{"formula": "rutile GeO2 (P42/mnm) with Nb on 2.08% of the Ge sites (7.5×10²⁰ cm⁻³)", "case": "periodic array of neutral dopants, at the undoped r2SCAN lattice, no spin-orbit coupling", "xc": "LAK on r²SCAN geometries", "remark": "not checked against measurements", "calculated ε̄_d(maj) − E_V of the in-gap Nb d level, majority spin [eV]": 2.36, "calculated minimum energy of the spin-majority Nb d level in the band gap, measured from the valence band maximum [eV]": 2.36, "calculated top of the majority-spin Nb d level in the gap above the valence band edge [eV]": 2.37, "percent occupancy of the majority-spin Nb d level in the forbidden gap [%]": 100, "Nb contribution to the Nb d level within the band gap, majority-spin channel [%]": 81}